Calculations on Mg$_2$HgZnSe$_4$ (R3m) with vdW-DF-cx yield an enthalpy of formation of -0.85 eV atom⁻¹.

Calculations on Pb$_4$CdS$_2$Se$_3$ (R-3m) with PET-OMat-S (machine-learned potential) yield an enthalpy of formation of -0.54 eV atom⁻¹.